Si_2O≡Si dangling bond near the interface in Si(001)/SiO2/HfO2, 0.5 Å into the Si from interface 4, the lower (001) face of Si against SiO2, total charge 0, reaction: Si-H + HCl → Si-Cl + H2 by RPBE (remark: one path at one site in one model; not checked against measurements) → initial-state energy EIS referenced to the isolated neutral passivated dangling bond and HCl(g) 0.37 eV, energy at the top of the reaction barrier, taking the isolated uncharged passivated site plus HCl in vacuum as zero 1.23 eV, final-state energy relative to the isolated neutral passivated site and gas-phase HCl 0.04 eV, reaction energy for infinitely separated reactants and products -0.49 eV